First-principles data

[HSE] Li2SrSe2 (P-3m1): theoretical band-gap energy = 3.83 eV
[r²SCAN] alpha-WO3 (P4/ncc), Sc dopant on a W site, 1-in-8 replacement (remark: doubtful): cell spin magnetic moment = 3 μ_B
[r²SCAN] Sr2CaZn3Sn4 (P-4m2), neutral Zn-on-Sn antisite (site 2 of 3), 30 atoms per supercell: DOS within ~0.4 eV of EF = 0.291 states/eV per atom
[r²SCAN] SrNi2Si2N (I4/mmm), neutral Si-on-Ni antisite, 30-atom cell, chemical potentials of the pure elements: defect formation energy = 1.20 eV
[rMS-RPBEl] Mo3Ge4Si2 (C2/m), neutral Mo monovacancy (next to 5 Ge and 5 Si), 27 atoms per supercell: DOS within ~0.4 eV of EF = 0.186 states/eV per atom
[WC] MnAu8Cu2, slab cut parallel to the (110) plane, ~8 Å thick, indexed on the ordered crystal's axes, outermost Au replaced by Pd (remark: doubtful): spin polarization P close to the Fermi level = -10.48 %
[HISS+SOC] KHgC2N2I (Cmcm): theoretical widest band gap in the vicinity of the Fermi level = 3.525 eV, theoretical energy of the lowest unoccupied state relative to the highest occupied state = 3.525 eV
[r²SCAN] Al2S3 (C2/m), (100) surface, 14.9 Å film: E_vac − E_VBM = 6.46 eV
[r²SCAN] ordered Mg0.75Cd0.25O (Cmmm), N dopant on an O site (next to 1 Cd and 5 Mg), 1-in-16 replacement: cell spin magnetic moment = 1 μ_B, max. atomic spin moment ms = 0.573 μ_B
[HSE] TbAgTe2 (P-42_1m), (100) surface plane, d_slab = 13.9 Å (remark: not the ground state): max. atomic spin moment ms = 5.922 μ_B
[HSE03] Ta4Mo3 (R-3m), (0001) surface plane, d_slab = 6.5 Å: WF = 3.75 eV
[MACE-MPA-0 (machine-learned potential)] HfTi4C2N3 (R3m), Zr dopant on a Ti site (site 3 of 4), 1-in-16 replacement: ΔE_sub = 0.33 eV